DFT results

| crystal | symmetry | case | theory | result |
|---|---|---|---|---|
| rhombohedral Li3KCs2Sb2 | R3m, #160 | - | r2SCAN | net moment 0.00 μB per atom |
| rhombohedral Sn2CdMgO6 | R3, #146 | - | DD-r²SCANH with spin-orbit coupling | calculated band gap 4.32 eV |
| BaTl3 | P63/mmc | - | r2SCAN | resistivity at 300 K 62.3 μΩ cm |
| PbMg2F6 | P-31m | - | HSE06 | calculated least direct gap 6.75 eV |
| rhombohedral Ag2Li3H2 | R-3m, #166 | - | vdW-DF3-opt2 | density 4.87 g/cm³; energy above competing phases 40 meV/atom; states at Fermi level 0.14 per eV per atom |
| tetragonal Al2Fe4VTa | P4/mmm, #123 | temperature: 300 | Boltzmann equation in PET-OMat (on a structure that the potential relaxed and DFT didn't) | free path beyond which half of the heat is carried at 300 K by the Boltzmann equation in a learned potential 73.1 nm |
| InAlO3 | R-3 | - | HSE06 | calculated band gap 4.33 eV |
| TlBiO2 | P4mm | - | HSE06 | calculated band gap 2.54 eV |